We ran PBEsol+SOC on Co4Pt (110) in No. 87 (4.0-Å-thick slab) and found that its magnetic moment per atom is 1.57 μB/atom.

We ran r²SCAN on Ge2MoSi2W (110) in No. 123 (6.9-Å-thick slab) and found that its surface energy σ is 2.09 J/m^2.